Computed values

| Compound | Symmetry | System | Functional | Result | expt. |
|---|---|---|---|---|---|
| TiV2O6 | P2/c | - | r2SCAN+U | crystal density 3.90 g/cm^3; decomposition energy ΔEd (compound minus competing phases) 9 meV per atom | - |
| ordered Sb₂Se₂.₅S₀.₅ | P2₁/m | - | r2SCAN+rVV10 | crystal density 5.60 g/cm^3; decomposition energy ΔEd (compound minus competing phases) 3 meV per atom; cohesive energy per atom 3.07 eV atom⁻¹ | - |
| ScRhCu2 | Pma2 | no spin | r²SCAN | crystal density 8.08 g/cm^3; cohesive energy per atom 4.78 eV atom⁻¹; density of states at the Fermi energy 0.305 per eV per atom | - |
| Sn₃MoO₆ | P2₁/c | - | r2SCAN+rVV10 | crystal density 6.23 g/cm^3 | - |
| CoGaSe₃ | Pmc2₁ | - | r2SCAN+rVV10 | crystal density 5.70 g/cm^3; decomposition energy ΔEd (compound minus competing phases) 42 meV per atom; cohesive energy per atom 3.71 eV atom⁻¹ | - |
| Li₂Sr₁₂Mn₄Ru₃O₂₇ | P3 | - | r2SCAN+U | crystal density 5.25 g/cm^3; decomposition energy ΔEd (compound minus competing phases) 21 meV per atom | - |
| BiSc₃O₆ | P2₁/c | - | r2SCAN+rVV10 | crystal density 5.80 g/cm^3; decomposition energy ΔEd (compound minus competing phases) 44 meV per atom; cohesive energy per atom 6.46 eV atom⁻¹ | - |
| Zn₂OSe | P2₁ | - | r2SCAN+rVV10 | crystal density 5.53 g/cm^3; decomposition energy ΔEd (compound minus competing phases) 54 meV per atom; cohesive energy per atom 3.42 eV atom⁻¹ | - |
| Ag₃Ge₂ | Pmma | - | r²SCAN | crystal density 7.89 g/cm^3; decomposition energy ΔEd (compound minus competing phases) 85 meV per atom; cohesive energy per atom 3.19 eV atom⁻¹; density of states at the Fermi energy 0.26 per eV per atom | - |
| LaBi₂ScO₆ | P2₁ | - | r2SCAN+rVV10 | crystal density 7.87 g/cm^3; decomposition energy ΔEd (compound minus competing phases) 37 meV per atom; cohesive energy per atom 5.65 eV atom⁻¹ | - |
| Ti2RuSi | P31m | no spin | r²SCAN | crystal density 6.32 g/cm^3; cohesive energy per atom 5.84 eV atom⁻¹; density of states at the Fermi energy 0.338 per eV per atom | - |
| CdGaAsO | P2 | - | r2SCAN+rVV10 | crystal density 6.00 g/cm^3; decomposition energy ΔEd (compound minus competing phases) 164 meV per atom; cohesive energy per atom 3.44 eV atom⁻¹; density of states at the Fermi energy 0.02 per eV per atom | - |
| WSiO₄ | I4₁/a | - | r2SCAN+U | crystal density 8.29 g/cm^3; decomposition energy ΔEd (compound minus competing phases) 267 meV per atom | - |
| BeGa₂Te₂ | I4̄m2 | - | r2SCAN+rVV10 | crystal density 5.48 g/cm^3; decomposition energy ΔEd (compound minus competing phases) 229 meV per atom; cohesive energy per atom 3.11 eV atom⁻¹; density of states at the Fermi energy 0.19 per eV per atom | - |
| BeBr₂ | Pca2₁ | - | rev-vdW-DF2 | crystal density 3.83 g/cm^3; decomposition energy ΔEd (compound minus competing phases) 15 meV per atom | BeBr2 (orthorhombic, Ibam): density 3.465 g/cm³ (298 K) |
| Hf₃Mn₂RuO | F4̄3m | - | r²SCAN | crystal density 11.91 g/cm^3; decomposition energy ΔEd (compound minus competing phases) 91 meV per atom; cohesive energy per atom 6.01 eV atom⁻¹; density of states at the Fermi energy 0.57 per eV per atom | - |
| Zn3Be2O5 | P21 | - | r²SCAN | crystal density 5.14 g/cm^3; decomposition energy ΔEd (compound minus competing phases) 38 meV per atom; cohesive energy per atom 4.76 eV atom⁻¹ | - |
| Zr₅Pt₃C | P6₃/mcm | - | r²SCAN | crystal density 10.93 g/cm^3; decomposition energy ΔEd (compound minus competing phases) 55 meV per atom; cohesive energy per atom 6.91 eV atom⁻¹; density of states at the Fermi energy 0.85 per eV per atom | - |
| GeN | Pnnm | - | r²SCAN | crystal density 4.90 g/cm^3; cohesive energy per atom 4.37 eV atom⁻¹ | - |
| Hf₃N₄ | Cmcm | - | r²SCAN | crystal density 11.82 g/cm^3; cohesive energy per atom 7.32 eV atom⁻¹ | Hf3N4 (cubic (c-Hf3N4), I-43d): density 13.06 g/cm³ |
| AgInZrTe4 | P1 | - | r2SCAN+rVV10 | crystal density 6.18 g/cm^3; decomposition energy ΔEd (compound minus competing phases) 97 meV per atom; cohesive energy per atom 3.66 eV atom⁻¹ | - |
| Li₂Cu₂O₃ | Cmcm | - | r²SCAN | crystal density 4.60 g/cm^3; decomposition energy ΔEd (compound minus competing phases) 163 meV per atom; cohesive energy per atom 3.95 eV atom⁻¹; density of states at the Fermi energy 0.63 per eV per atom | - |
| NiPd₁₁Tl₄H₃ | Pmmm | - | r²SCAN | crystal density 12.73 g/cm^3; decomposition energy ΔEd (compound minus competing phases) 42 meV per atom; density of states at the Fermi energy 0.22 per eV per atom | - |
| Ag₅AlS₄ | Pc | - | r2SCAN+rVV10 | crystal density 5.84 g/cm^3; decomposition energy ΔEd (compound minus competing phases) 34 meV per atom; cohesive energy per atom 3.58 eV atom⁻¹ | - |